formula	space group	case	functional	remark	result
Al3InN4	P-43m	Cd atom occupying an In lattice site (Cd_In), on 1 of 4 sublattice sites	GGA-PBEsol	-	total spin magnetic moment of the cell 1 μ_B; max. atomic spin moment m_s 0.121 μ_B
MgPb	C2/m	(001) facet, 16.1 Å thick	r2SCAN+rVV10	doubtful: it includes the strain energy of another functional's geometry	surface formation energy 0.5 J m⁻²
KNiPS4	P42/mnm	neutral vacancy on the P sublattice (V_P), 28 atoms per supercell, pure elements as reference	r²SCAN	-	formation energy 3.6 eV
β-gallium(II) sulfide	P63/mmc	free-standing 2D crystal, N = 2 layers	PBE+D3(BJ)	-	mean nearest-neighbour distance 2.342 Å; thickness t measured between outermost atomic centres 12.36 Å; mean spacing of neighbouring layers 7.727 Å
Y2ScAlO6	R-3	neutral Sc vacancy, 40-atom cell, from the pure elements	MACE-MPA-0 (machine-learned potential)	-	formation energy 11.8 eV
potassium tetrafluoroaluminate (KAlF4)	I-4m2	(100) facet, 7.3 Å thick	SevenNet-0 (machine-learned potential)	-	surface formation energy 0.2 J m⁻²
RhNiAl2	P4/mmm	-	optB88-vdW	doubtful: it includes the strain energy of another functional's geometry	formation energy per atom -0.8 eV/atom
NaLaSn2O6	I-42m	-	HSE03	-	computed E_gap 3.4 eV
Fe2Co3Al	P4/mmm	-	GGA-PBE	-	net spin moment 1.6 μ_B/atom
Sb2SSeI2	Pmn21	Pb atom occupying a Sb lattice site (Pb_Sb) (5-fold site), on 1 of 8 sublattice sites	LAK	-	computed width of the largest electronic gap close to E_F 1.850 eV; computed energy separation between the highest filled and lowest empty states 0.000 eV
Al2AsSb	Cm	(010) facet, 7.9 Å thick	PET-OMat-S (machine-learned potential)	-	surface formation energy 0.4 J m⁻²
LaEuV2O8	I-4m2	-	PET-OMat-S (machine-learned potential)	-	elastic modulus C44 33.59 GPa; Poisson's ratio (Voigt–Reuss–Hill average) 0.329; v_L (polycrystal) 5.559 km/s; transverse acoustic velocity v_T in polycrystalline form 2.804 km/s; elastic Debye temperature θ_D 377.8 K
In2ScAlO6	Cm	-	r²SCAN	doubtful: it includes the strain energy of another functional's geometry	enthalpy of mixing ΔH_mix from the C2/m end members InScO3 and InAlO3 37.96 meV per atom
KAgAlF5	Pmmm	-	GGA-PBEsol	-	static ε_r 9
HfTiN2	P2/m	Pb substituting for Ti (site 2 of 2), 1 in 6	GGA-PBE	-	a 4.485 Å; unit-cell parameter b 4.489 Å; lattice parameter c 7.161 Å; avg. dopant–NN distance (6 neighbors) 2.430 Å; relative change in mean atomic volume 5.995 %
WMoSe4	P-6m2	neutral Mo-on-Se antisite (next to 3 W), 24-atom cell	rVV10	-	computed energy separation between the highest filled and lowest empty states 0.000 eV